Simulation summary

Mg2NiAl3 (P6_3/mmc), neutral nickel vacancy, simulation box of 36 atoms by r2SCAN meta-GGA -> average DOS within approximately ±0.4 eV of the Fermi level 0.317 states/eV per atom
Nb4Mo3Rh (Pmmm), scandium dopant on a niobium site (next to 4 Mo and 4 Rh), on 1 of 16 sublattice sites by r2SCAN meta-GGA -> average DOS within approximately ±0.4 eV of the Fermi level 0.631 states/eV per atom
Fe5GaP (P4/mmm), neutral Ga-on-P antisite, 28-atom cell by r2SCAN meta-GGA -> average DOS within approximately ±0.4 eV of the Fermi level 0.545 states/eV per atom, spin polarization near the Fermi level -27.45 %, total magnetization of the cell 45.92 μB, maximum local spin moment 2.555 μB
Heusler TiCo2Al (Fm-3m), molybdenum dopant on a titanium site, on 1 of 8 sublattice sites by r²SCAN+rVV10 -> average DOS within approximately ±0.4 eV of the Fermi level 0.341 states/eV per atom, spin polarization near the Fermi level 88.80 %, total magnetization of the cell 10 μB, maximum local spin moment 0.970 μB
Ca2CoC2N2 (Ibam) by r2SCAN meta-GGA -> average DOS within approximately ±0.4 eV of the Fermi level 0.278 states/eV per atom
Sn2GeSi (Pm), antimony dopant on a tin site (site 4 of 6), on 1 of 12 sublattice sites by r²SCAN+D3(BJ) -> average DOS within approximately ±0.4 eV of the Fermi level 0.164 states/eV per atom
Ti3Nb2Al2C3 (R3m), neutral carbon vacancy (site 2 of 3), simulation box of 40 atoms by r²SCAN+D3(BJ) -> average DOS within approximately ±0.4 eV of the Fermi level 0.388 states/eV per atom
CuRh2Sn2 (Pmma), neutral Sn interstitial, 30-atom cell by HISS -> average DOS within approximately ±0.4 eV of the Fermi level 0.284 states/eV per atom
BaSrGa2Al2 (P4mm) by DFT (PBEsol) -> average DOS within approximately ±0.4 eV of the Fermi level 0.351 states/eV per atom
Zr4NiGa (I422), neutral Ga-on-Ni antisite, 24-atom cell by HSE06 hybrid DFT -> average DOS within approximately ±0.4 eV of the Fermi level 0.842 states/eV per atom
Ir3Co (Pmmm), neutral cobalt-on-iridium antisite (next to 2 Co and 10 Ir), simulation box of 32 atoms by r2SCAN meta-GGA -> average DOS within approximately ±0.4 eV of the Fermi level 0.986 states/eV per atom, spin polarization near the Fermi level -12.37 %, total magnetization of the cell 18.57 μB, maximum local spin moment 1.994 μB
ScHfP2 (I41/amd), Mo substituting for Hf, 1 in 8 by r²SCAN+SOC -> average DOS within approximately ±0.4 eV of the Fermi level 0.313 states/eV per atom
Pt6Cu8SnPb (P-1) by r²SCAN+rVV10 -> average DOS within approximately ±0.4 eV of the Fermi level 0.326 states/eV per atom
TiV7 (R-3m) by SOGGA -> average DOS within approximately ±0.4 eV of the Fermi level 1.665 states/eV per atom
Hf3ZrN4 (P-6m2), neutral hafnium vacancy (site 2 of 2), simulation box of 32 atoms by AM05 -> average DOS within approximately ±0.4 eV of the Fermi level 0.254 states/eV per atom
HfRh4Zn2Al (P4/mmm), cadmium dopant on an aluminum site, on 1 of 4 sublattice sites by r²SCAN+D3(BJ) -> average DOS within approximately ±0.4 eV of the Fermi level 0.253 states/eV per atom
NbVIr2 (P4/mmm) by BEEF-vdW -> average DOS within approximately ±0.4 eV of the Fermi level 1.011 states/eV per atom
HfTi3C2N2 (P4/mmm), Sn substituting for Ti (next to 4 C and 2 N), 1 in 12 by DFT (PBEsol) -> average DOS within approximately ±0.4 eV of the Fermi level 0.296 states/eV per atom
Pd2Te3 (R-3), neutral nitrogen interstitial, simulation box of 40 atoms by DFT (PBEsol) -> average DOS within approximately ±0.4 eV of the Fermi level 0.481 states/eV per atom
Ti2CAs (R-3m), vanadium dopant on a titanium site, on 1 of 14 sublattice sites by r²SCAN+rVV10 -> average DOS within approximately ±0.4 eV of the Fermi level 0.550 states/eV per atom
Pt7Ge (Fm-3m) by DFT (PBEsol) -> average DOS within approximately ±0.4 eV of the Fermi level 0.948 states/eV per atom
Fe3PtNi8 (P2/m), neutral iron-on-nickel antisite (site 4 of 5), simulation box of 24 atoms by r2SCAN meta-GGA -> average DOS within approximately ±0.4 eV of the Fermi level 0.633 states/eV per atom, spin polarization near the Fermi level -57.20 %, total magnetization of the cell 32.87 μB, maximum local spin moment 3.179 μB
SrPdNiZn (R3m) by optPBE-vdW -> average DOS within approximately ±0.4 eV of the Fermi level 0.517 states/eV per atom
V2Pd (Fd-3m) by r²SCAN+D3(BJ)+SOC (remark: doubtful: the average over energy may be far from the value at the Fermi level itself, and can even change the other way) -> average DOS within approximately ±0.4 eV of the Fermi level 0.887 states/eV per atom
Cu4Zn3 (C2/m) by HSE06 hybrid DFT -> average DOS within approximately ±0.4 eV of the Fermi level 0.215 states/eV per atom
PdNi4AlP (P4/mmm), copper dopant on a palladium site, on 1 of 4 sublattice sites by AM05 -> average DOS within approximately ±0.4 eV of the Fermi level 0.338 states/eV per atom
YAuBi2 (C2/m) by DFT (PBEsol) -> average DOS within approximately ±0.4 eV of the Fermi level 0.437 states/eV per atom
Pt2Si (P31m), Ir substituting for Pt (11-fold site), 1 in 18 by r2SCAN meta-GGA -> average DOS within approximately ±0.4 eV of the Fermi level 0.234 states/eV per atom
Sc2Pt4AlSi3 (P-4m2), neutral native scandium interstitial, simulation box of 40 atoms by optB88-vdW -> average DOS within approximately ±0.4 eV of the Fermi level 0.527 states/eV per atom
zirconium monosulfide (P4/nmm), lithium dopant on a zirconium site, doped with 25% lithium by r²SCAN+SOC -> average DOS within approximately ±0.4 eV of the Fermi level 0.437 states/eV per atom
LaYSeS (R3m), hafnium dopant on an yttrium site, on 1 of 7 sublattice sites by r²SCAN+SOC -> average DOS within approximately ±0.4 eV of the Fermi level 0.449 states/eV per atom
Ti2CoPdGe2 (Amm2), Cu substituting for Co (next to 4 Ge, 2 Pd and 6 Ti), 1 in 6 by DFT (PBEsol) -> average DOS within approximately ±0.4 eV of the Fermi level 0.761 states/eV per atom, spin polarization near the Fermi level -3.09 %, total magnetization of the cell 3.121 μB, maximum local spin moment 0.546 μB